Computed values

DFT (PBEsol) gives wurtzite GaN alloyed with Zn and Zr at 8.33% and 8.33% of the cation sites, respectively (σ = 0, single SQS configuration, Ga₄₀Zn₄Zr₄N₄₈) (remark: not checked against measurements) a k_t² of 3.5 %.
PBEsol (partly with r2SCAN force constants) + T-matrix and Boltzmann transport predicts that O-site N in bromellite (BeO) (charge state 0, 1 unpaired electron, isotropic average) (remark: the same calculation in r2SCAN missed its lab check; leaves out scattering by the defect's spin or reorientation) has a defect concentration for a 10% reduction in lattice thermal conductivity at 300 K of 6.8e+18 per cm³ and a defect concentration for a 50% reduction in lattice thermal conductivity at 300 K of 1.1e+20 per cm³.
DFT (PBEsol) predicts that Cu_6 on the (101) surface of α-cristobalite SiO₂ bearing 4.9 F atoms per nm² (most stable cluster geometry obtained, surface reaction not included) (remark: the same calculation in r2SCAN+rVV10 missed its lab check; the program warned about an electronic state) has a ΔE for detaching one adatom to infinite separation on the surface of 3.06 eV.
BEEF-vdW on rev-vdW-DF2 geometries predicts that an ordered monolayer of the thiol C2H6S (R-SH → RS* + ½ H2, R = ethyl) on unmodified molybdenum (110) (remark: not checked against measurements; a small difference, which magnifies errors) has an energy change per molecule added on taking the packing density from 3.58 to 4.09 per nm² (negative if energy is released) of -2.0 eV and an energy change per molecule added on taking the packing density from 4.09 to 4.77 per nm² (negative if energy is released) of -2.0 eV.
rev-vdW-DF2 gives CF₂ on Rh(111) (remark: this method missed its lab check) a ΔE_f (vs. HF(g), CH₄(g), H₂(g)) of 1.88 eV.
r2SCAN+rVV10 predicts that the reaction Cl* + PH2(tBu) → PH(tBu)* + HCl (PH2(tBu) = (tert-butyl)phosphine) on 2×1-reconstructed Si(100) with both atoms of each dimer terminated by one Cl apiece (in-plane cell area 1.18 nm²) (remark: not checked against measurements) has a reaction energy from the separated reactants to the adsorbed products of 0.27 eV, a net reaction energy with reactants and products at infinite separation of 0.52 eV and a desorption energy E_des of the gas-phase product of 0.25 eV.
DFT (r2SCAN) gives Zn-site Sb in GaInO₄Zn (R3m) (ordered host, defect in charge state +3) an on-site spring constant k_min of antimony in the most compliant direction of 33.5 eV/Å², an on-site IFC of Sb (intermediate axis) of 41.3 eV/Å² and a Sb self-force constant along the stiffest principal axis of 41.3 eV/Å².
transition-state theory on rev-vdW-DF2//r2SCAN+rVV10 predicts that the reaction Mo(MeCp)(CO)2(NO) → Mo(MeCp)(CO)(NO)* + CO* (Mo(MeCp)(CO)2(NO) = dicarbonyl(methylcyclopentadienyl)(nitrosyl)molybdenum) on clean TiN(100) (1.16 nm² periodic slab, gas held at 10 Pa) (remark: this method missed its lab check on sticking probabilities; with estimated vibrations) has a base-10 logarithm of the unimolecular rate constant from the adsorbed state in s⁻¹ at 250 °C of 3.7.
r2SCAN+rVV10 gives the reaction HF(g) → HF(surface, split or whole) on HF/m-ZrO₂(1̄11) at a coverage of 0.8 HF per nm², starting from the clean surface (1.33 nm² slab cell) (remark: not checked against measurements) a cumulative average reaction energy up to this coverage, starting from zero of -2.18 eV.
DFT (r2SCAN) predicts that a Zn atom (with a share of the trapped electrons; neighbours O at 2.00, 2.24 and 2.26 Å; H at 1.67 Å; nearest metal Zn at 2.46 Å; 1.67 Å from the defect) at an O vacancy holding one H (charge -1; as H on metal; the missing O was bonded to 1 In and 3 Zn; nearest metals Zn at 1.6 Å, Zn at 1.8 Å, In at 2.0 Å, Zn at 2.2 Å and Zn at 3.1 Å) in amorphous In-Ga-Zn-O (In:Ga:Zn = 5:1:6) (remark: not checked against measurements; a learned potential made the glass; it may ionize in a larger cell; metals trap two of the electrons, and in HSE06 such forms are almost never as stable as charge +1; without the cell's charged background, about 0.2 eV higher per unit of positive charge; with the core hole its sign may differ) has an initial-state Zn 1s core-level binding energy shift relative to the Zn average in the defect-free film of 0.70 eV and a Zn 1s binding energy shift without final-state effects, relative to the same atom in the absence of the defect of 1.04 eV.
DFT (r2SCAN) predicts that K migration by the interstitial mechanism in bixbyite In2O3 (Ia-3) (path: the lowest for long-range travel, charge +1) (remark: a rival form or path lies close; not checked against measurements) has an E_m(ΔV/V_0 = -1.5%, hydrostatic strain) of 1.895 eV, an E_m(ΔV/V_0 = +1.5%, hydrostatic strain) of 1.792 eV, a minimum hopping barrier among orientations at ε_biaxial = -2% in the (001) plane of 1.776 eV, a minimum hopping barrier among orientations at ε_biaxial = +2% in the (001) plane of 1.511 eV, a diffusion barrier for the most favourable orientation under uniaxial [110] loading, strain -1% of 1.862 eV and a diffusion barrier for the most favourable orientation under uniaxial [110] loading, strain +1% of 1.866 eV.
r2SCAN+rVV10//rev-vdW-DF2 gives Mo(NH₂)I₂_ads + H_ads → Mo(NH₂)I_ads + HI_ads on Mo₂N(001) (β phase, Mo/N-terminated) (remark: the same calculation in rev-vdW-DF2 missed its lab check; the program warned about an electronic state; the barrier may be far too high, as the path may not begin at the reactant's lowest pose; probably too high; only an estimate, as no saddle converged) an activation energy relative to the separately adsorbed reactants of 2.46 eV.
rev-vdW-DF2 predicts that the reaction SiH2SiH2* → 2 SiH2* on Si-terminated Mo5Si3(110) (remark: the saddle has no imaginary mode on a rigid slab) has a length of the breaking Si-Si bond at the TS of 2.94 Å, a q_Bader(ads) at the TS of -0.41 e and a ZPVE correction to the forward barrier height of -0.05 eV.
r2SCAN+rVV10 gives AlN (wurtzite), Sc content 8.33% of cation sites ((0001) film, equibiaxial strain -1%, one SQS realization, cell contents Al₄₄Sc₄N₄₈) an ECN of Al of 4.0, an average first-shell bond length of Al of 1.885 Å, an ECN of Sc of 4.0, an average first-shell bond length of Sc of 2.044 Å, an ECN of N of 3.9 and an average first-shell bond length of N of 1.893 Å.
r2SCAN+rVV10 gives the reaction Si-C + H2O → Si-OH + H-C of one molecule with one Si-C bond in hydrogenated amorphous silicon carbide (SiC:H) with 42% H (modelled as Si40C44H60) (at one 1.91 Å bond picked for a low product, with the attacked Si bonded to 1 H and 3 C, and the leaving C to 1 H and 3 Si at angles of 101°, 103° and 131° to the bond) (remark: this method missed its lab check on reaction energies; the glass is a bond-switching model) a reaction Gibbs energy at 25 °C and 1 bar partial pressure of each gas of -1.13 eV, a reaction Gibbs energy at 400 °C and 1 bar partial pressure of each gas of -0.51 eV and a reaction Gibbs energy at 900 °C and 1 bar partial pressure of each gas of 0.27 eV.
r2SCAN ΔSCF on HSE06 geometries predicts that an O atom (bonded to 1 H at 0.98 Å, 1 Ga at 1.91 Å and 1 Zn at 1.92 Å; bonded to the added H; 1.7 Å into the amorphous InGaZnO4 from the interface) at an O vacancy with added 2 H (charge +4; 1.8 Å into the amorphous InGaZnO4 from the interface) in a stack of amorphous Al₂O₃ film on amorphous InGaZnO₄ (remark: atoms' shifts narrowly missed their lab check; one small model of the interface; includes a wider rearrangement of the stack; atoms move off their sites; the passivant doesn't stay bonded at the defect; the defect has rebonded away from its first site) has an O 1s core-level shift with respect to the mean binding energy in the interior of a-InGaZnO₄ without the defect of 2.73 eV.
PBE0-D3(BJ)//ωB97X-D3(BJ) gives the gas-phase ion-pair formation e⁻ + Ir(hfac)(CO)2 → Ir(CO)2⁺ + hfac⁻ + e⁻ (hfac: hexafluoroacetylacetonato) (remark: not checked against measurements; a ground state's spin is unsure) a thermodynamic threshold energy at 0 K of 9.16 eV.
r2SCAN with semicore states gives an In atom (bonded to 5 O at 2.05 to 2.17 Å) in amorphous ternary oxide containing indium and zinc in a mole ratio of 1 to 1 (no defects, quench #2) (remark: such values missed their lab check, which had only other elements; a learned potential made the glass) a ¹¹⁵In quadrupole coupling C_Q (eQV_zz/h) of 193 MHz.
B2GP-PLYP-D3(BJ)//ωB97X-D3(BJ) predicts that the gas-phase ion-pair formation e⁻ + SiEt(OMe) → Si(OMe)⁺ + C2H5⁻ + e⁻ (remark: not checked against measurements) has a thermodynamic threshold energy at 0 K of 9.36 eV.
r2SCAN+rVV10//rev-vdW-DF2 predicts that the conversion of adsorbed Rh(CH₃)(CO)₂ and adsorbed hydrogen into adsorbed Rh(CO)₂ and adsorbed CH₄ on Al/Rh-terminated RhAl(110) (remark: this method puts whole depositions too far uphill) has a reaction energy for separately adsorbed reactants and products of -0.51 eV.
scalar-relativistic Hartree-Fock predicts that the isolated neutral C–Ni diatomic system (spin treatment: unrestricted, state: lowest found) (remark: unlike r2SCAN's) has a number of spin-up minus spin-down electrons with the atoms 0.5 Å apart of 4, a number of spin-up minus spin-down electrons with the atoms 1.2 Å apart of 2 and a number of spin-up minus spin-down electrons with the atoms 1.3 Å apart of 4.
harmonic transition-state theory on optB88-vdW//rev-vdW-DF2 predicts that the reaction Al(iPr-amd)I* → Al(iPr-amd)* + I* on Al/Co-terminated CoAl(110) (iPr-amd: N,N'-diisopropylacetamidinate) (remark: the same calculation in rev-vdW-DF2 missed its lab check on barriers) has a log10 of the reverse rate constant in s⁻¹ at 300 °C, per site at unit coverages of 9.1.
HSE06 on r2SCAN geometries gives a Zn atom (bonded to 4 O; 3.97 Å from the defect) at interstitial H (charge +1; as a hydroxyl; nearest metals Zn at 2.2 Å, Zn at 2.3 Å, In at 2.7 Å, In at 2.8 Å and Zn at 2.9 Å) in amorphous ternary oxide containing indium and zinc in a mole ratio of 1 to 3 (remark: such values missed their lab check; a learned potential made the glass) an electric quadrupole interaction constant C_Q(⁶⁷Zn) of -14.7 MHz.
BEEF-vdW on rev-vdW-DF2 geometries gives an ordered monolayer of the thiol C6H6S (R-SH → RS* + H*, R = phenyl, H* on a surface anion) on clean Cu₂O(111) surface (packing density 3.23 molecules/nm², 1 per supercell) (remark: not checked against measurements; a non-stoichiometric surface may be more stable; includes a rearrangement of the surface) a reaction energy per molecule relative to the uncoated surface and gas-phase molecules (negative = favorable) of -1.77 eV.